(0 0 1)-oriented K2RbH2F surface (I4/mmm), 8.4 Å thick
functional: HLE17
ionization potential: 5.2 eV

hexagonal BaMgAu (P$\bar{6}$m2)
functional: MS0
density of states within about 0.4 eV of the Fermi level: 0.732 states/eV per atom

InTe-I
functional: DFT (LDA)
energy of formation: -0.2 eV per atom
lab value: formation enthalpy = -17.2 kcal/mol (298 K)

orthorhombic MgRuGa (100) (Amm2), slab thickness = 14.7 Å
functional: DFT-HSE06
work function: 4.1 eV

MgLaRu (P31m), Au substituting for Ru (next to 3 La and 6 Mg), 1 in 9
functional: DFT-PBEsol
substitution energy: -2.3 eV

monoclinic Sr$_2$IrCdIn (Cm)
functional: MACE-MPA-0 (machine-learned potential)
shear modulus (Hill average): 15.95 GPa
Young's modulus (Hill average): 41.72 GPa
highest zone-centre vibration of the computed cell: 144.2 cm⁻¹
energy of mixing from Sr2IrCd2 and Sr2IrIn2 in the C2/m structure: 0.537 meV/atom
Poisson's ratio (Hill average): 0.308
longitudinal speed of sound in a polycrystal: 2.921 km/s

La5PSe4 (I4/mmm), (110) surface, 9.0 Å film
functional: DFT-r2SCAN
work function: 2.4 eV

rhombohedral Zr$_2$Ti$_2$C$_3$N (11$\bar{2}$0) (R$\bar{3}$m), slab thickness = 6.3 Å
functional: DFT-PBEsol
density of states within about 0.2 eV of the Fermi level: 0.455 states/eV per atom

Cu3Nb2O8 (P-1), V substituting for Nb, 1 in 4
functional: DFT-r2SCAN
remark: not the ground state
substitution energy: 1.4 eV

double perovskite Ba$_2$NiOsO$_6$, rubidium incorporated on the barium sublattice (RbBa), sublattice concentration 1/8
functional: DFT-r2SCAN
density of states within about 0.4 eV of the Fermi level: 0.353 states/eV per atom
spin polarisation near the Fermi level: 98.04 %
net spin moment of the cell: 15 μB
largest spin moment on one atom: 1.741 μB

monoclinic Ga$_6$N$_5$As (Cm), neutral vacant nitrogen site (VN) (site 3 of 5), 24-atom supercell
functional: DFT-r2SCAN
density of states within about 0.4 eV of the Fermi level: 0.142 states/eV per atom

orthorhombic Ta$_6$Mo$_5$Co (001) (Immm), slab thickness = 20.2 Å
functional: optPBE-vdW
work function: 4.8 eV

trigonal TiVMo$_2$N$_4$ (11$\bar{2}$0) (P3m1), slab thickness = 5.6 Å
functional: DFT-r2SCAN
density of states within about 0.2 eV of the Fermi level: 0.612 states/eV per atom

orthorhombic YB$_2$C (Pbam), nitrogen incorporated on the boron sublattice (NB) (next to 1 B and 2 C), sublattice concentration 1/16
functional: PET-OMAD-S (machine-learned potential)
substitution energy: 1.1 eV

CaFeCoC2 (I-4m2), B substituting for C, 25% B
functional: MS1
density of states within about 0.4 eV of the Fermi level: 0.355 states/eV per atom

hexagonal Ti$_7$V$_3$Si$_6$ (P$\bar{6}$2m), molybdenum incorporated on the vanadium sublattice ($\mathrm{Mo_{V}}$), sublattice concentration 1/6
functional: DFT-r2SCAN
lattice constant a: 7.376 Å
lattice constant c: 5.053 Å
mean distance from the doped site to its 5 nearest neighbours: 2.602 Å
change in volume per atom: 0.050 %

monoclinic FeIr$_2$ (P2$_1$/m), neutral vacant iron site (VFe), iridium-rich, 24 atoms/cell
functional: DFT-HSE06
remark: doubtful: it includes the strain energy of another functional's geometry
defect formation energy: 1.9 eV

Ru3PtGa4 (R-3m)
functional: GAM
density of states within about 0.4 eV of the Fermi level: 0.422 states/eV per atom

CdHg4SSe4 (Imm2)
functional: DFT-r2SCAN
lattice constant a: 4.342 Å
lattice constant b: 4.343 Å
lattice constant c: 30.43 Å

trigonal Ni$_3$Ga$_2$Al (10$\bar{1}$0) (P$\bar{3}$m1), slab thickness = 10.5 Å
functional: DFT (LDA)
remark: doubtful: it includes the strain energy of another functional's geometry
surface energy: 1.9 J/m²

tetragonal CaLaS$_2$ (P4/mmm)
functional: SevenNet-l3i5 (machine-learned potential)
lowest optical phonon at the zone centre (negative if imaginary): 89.96 cm⁻¹

cubic IrO$_2$ (Pa$\bar{3}$), hydrogen incorporated on the oxygen sublattice (HO), sublattice concentration 1/16
functional: DFT-r2SCAN
density of states within about 0.4 eV of the Fermi level: 0.561 states/eV per atom

ScSb (P63/mmc)
functional: rMS-RPBEl
remark: doubtful
density of states within about 0.4 eV of the Fermi level: 0.200 states/eV per atom

trigonal ordered In$_{0.25}$Ga$_{0.75}$P$_{0.75}$Sb$_{0.25}$ (11$\bar{2}$0) (P3m1), slab thickness = 10.1 Å
functional: DFT-PBEsol
electron affinity: 4.0 eV

monoclinic AgCu$_9$ (010) (C2/m), slab thickness = 3.6 Å
functional: DFT-HSE06
density of states within about 0.2 eV of the Fermi level: 0.281 states/eV per atom

hexagonal Pt$_3$Pd (0001) (P6$_3$/mmc), slab thickness = 4.6 Å
functional: DFT-r2SCAN
surface energy: 1.5 J/m²

LaRuSbO6 (P312)
functional: r2SCAN+D3(BJ)
net moment: 0.2 μB per atom

tetragonal Co$_8$NiB$_2$Si$_4$ (I$\bar{4}$2m), neutral vacant boron site (VB), 30-atom supercell
functional: DFT-r2SCAN
mean outward shift of the defect site's first shell of neighbours: -0.002 Å
largest shift of a host atom: 0.032 Å

FeCo8Ni3 (P-31m)
functional: PET-OMat-S (machine-learned potential)
elastic constant C44: 79.77 GPa
Poisson's ratio (Hill average): 0.254
longitudinal speed of sound in a polycrystal: 5.599 km/s
transverse speed of sound in a polycrystal: 3.218 km/s
elastic Debye temperature: 480.0 K

tetragonal MnGaGe (P4/nmm)
functional: PET-OMat-S (machine-learned potential)
elastic constant C44: 62.35 GPa
Poisson's ratio (Hill average): 0.285
longitudinal speed of sound in a polycrystal: 4.917 km/s
transverse speed of sound in a polycrystal: 2.695 km/s
elastic Debye temperature: 361.5 K

monoclinic Pt$_7$PdGe$_2$Si$_6$ (Pm), neutral interstitial platinum ($\mathrm{Pt_{i}}$), 32-atom cell, μ$_i$ = μ$_i$(pure element)
functional: DFT-r2SCAN
defect formation energy: 1.3 eV

hexagonal KMo$_3$Te$_3$ (P6$_3$/m)
functional: DFT-PBEsol
remark: doubtful: two programs disagree under PBEsol
volume: 26 Å³ per atom